DFT results

We ran r²SCAN+rVV10 on ZrO2 in the polar orthorhombic Pca2_1 structure with Y replacing 12.5% and Ce replacing 6.25% of the cations, charge-balanced by vacancies on 3.12% of the O sites (zero stress, one Zr26Y4Ce2O62 special quasirandom structure (SQS)) (remark: the polar phase is strongly distorted) and found that its average effective coordination number of Y is 6.7, its average length of bonds to Y is 2.279 Å, its average effective coordination number of Zr is 6.5, its average length of bonds to Zr is 2.144 Å, its average effective coordination number of Ce is 7.5 and its average length of bonds to Ce is 2.319 Å.

We ran harmonic transition-state theory on r²SCAN+rVV10//rev-vdW-DF2 on the reaction CH3C(O)2CHC(CH3)O* → acac* + O* on Ir(111) (acac: acetylacetonate) (remark: the same calculation in rev-vdW-DF2 missed its lab check on barriers) and found that its log10 of the rate constant of the forward reaction in s⁻¹ at 200 °C is 4.1, its log10 of the rate constant of the forward reaction in s⁻¹ at 300 °C is 5.6, its log10 of the rate constant of the forward reaction in s⁻¹ at 400 °C is 6.7 and its log10(k_rev/s⁻¹) at 300 °C, per site at unit coverages is 3.7.

When a Zn atom (bonded to 4 O; 2.50 Å from the defect) at interstitial H (charge +1; as a hydroxyl; nearest metals In at 2.4 Å, Zn at 2.5 Å, In at 2.6 Å, Zn at 2.9 Å and In at 3.2 Å) in In-Zn-O in the amorphous phase (In:Zn at. ratio 5:1) is calculated with HSE06 on r²SCAN geometries (remark: such values missed their lab check; a learned potential made the glass; the sign means little, as η is near 1), the electric quadrupole interaction constant C_Q(⁶⁷Zn) is 17.7 MHz.

When an O atom (bonded to 1 In and 2 Ga; 3.76 Å from the defect) at interstitial H (charge -1; as a hydroxyl; nearest metals Ga at 2.4 Å, Ga at 2.5 Å, In at 2.7 Å, In at 2.7 Å and Ga at 2.7 Å) in In-Ga-O in the amorphous phase (In:Ga at. ratio 1:1) is calculated with LAK on r²SCAN geometries (remark: such values missed their lab check; a learned potential made the glass; metals trap two of the electrons, and in HSE06 such forms are almost never as stable as charge +1; includes a lasting rearrangement of the glass), the ¹⁷O C_Q is 6.00 MHz.